Simulation summary

Q: What does r2SCAN meta-GGA give for tetragonal BiPt$_{5}$Si (P4/mmm)?
A: The reflectance (λ = 450 nm) is 63 %, the reflectance (λ = 550 nm) is 63 %, the reflectance (λ = 633 nm) is 61 % and the reflectance (λ = 650 nm) is 61 %.

Task: estimate the r2SCAN meta-GGA result for orthorhombic Ag$_{6}$InMg (Amm2).
Answer: reflectance (λ = 450 nm) 77 %, reflectance (λ = 550 nm) 79 %, reflectance (λ = 633 nm) 86 % and reflectance (λ = 650 nm) 87 %

Q: What does r2SCAN meta-GGA give for hexagonal Co$_{3}$GaGe$_{2}$ (P6/mmm)?
A: The reflectance (λ = 450 nm) is 43 %, the reflectance (λ = 550 nm) is 49 %, the reflectance (λ = 633 nm) is 53 % and the reflectance (λ = 650 nm) is 54 %.

Q: What does r2SCAN meta-GGA give for rhombohedral Au$_{4}$BaCa$_{2}$Sr (R$\bar{3}$m)?
A: The reflectance (λ = 450 nm) is 32 %, the reflectance (λ = 550 nm) is 49 %, the reflectance (λ = 633 nm) is 61 % and the reflectance (λ = 650 nm) is 64 %.

Task: estimate the r2SCAN meta-GGA result for tetragonal Fe$_{2}$Ni$_{9}$Ti (P4/mmm).
Answer: reflectance (λ = 450 nm) 66 %, reflectance (λ = 550 nm) 67 %, reflectance (λ = 633 nm) 68 % and reflectance (λ = 650 nm) 68 %

Task: estimate the r2SCAN meta-GGA result for tetragonal AgBaPtSn$_{2}$ (P4/nmm).
Answer: reflectance (λ = 450 nm) 41 %, reflectance (λ = 550 nm) 58 %, reflectance (λ = 633 nm) 61 % and reflectance (λ = 650 nm) 61 %

Q: What does r2SCAN meta-GGA give for Sc2MnZn3 (P63/mmc)?
A: The reflectance (λ = 450 nm) is 46 %, the reflectance (λ = 550 nm) is 54 %, the reflectance (λ = 633 nm) is 60 % and the reflectance (λ = 650 nm) is 61 %.

Q: What does r²SCAN+rVV10 give for SnBiSb2 (R-3m)?
A: The reflectance (λ = 450 nm) is 92 %, the reflectance (λ = 550 nm) is 92 %, the reflectance (λ = 633 nm) is 91 % and the reflectance (λ = 650 nm) is 91 %.

Task: estimate the r2SCAN meta-GGA result for monoclinic Ag$_{2}$AlMg$_{2}$ (C2/c).
Answer: reflectance (λ = 450 nm) 76 %, reflectance (λ = 550 nm) 68 %, reflectance (λ = 633 nm) 66 % and reflectance (λ = 650 nm) 65 %

Q: What does r2SCAN meta-GGA give for LaCu2GaSi (P4/nmm)?
A: The reflectance (λ = 450 nm) is 44 %, the reflectance (λ = 550 nm) is 46 %, the reflectance (λ = 633 nm) is 49 % and the reflectance (λ = 650 nm) is 48 %.

Task: estimate the r2SCAN meta-GGA result for LaCu4Si3 (P4/mmm).
Answer: reflectance (λ = 450 nm) 44 %, reflectance (λ = 550 nm) 38 %, reflectance (λ = 633 nm) 42 % and reflectance (λ = 650 nm) 46 %

Q: What does r2SCAN meta-GGA give for monoclinic LaNi$_{2}$Th (P2$_{1}$/m)?
A: The reflectance (λ = 450 nm) is 55 %, the reflectance (λ = 550 nm) is 57 %, the reflectance (λ = 633 nm) is 57 % and the reflectance (λ = 650 nm) is 58 %.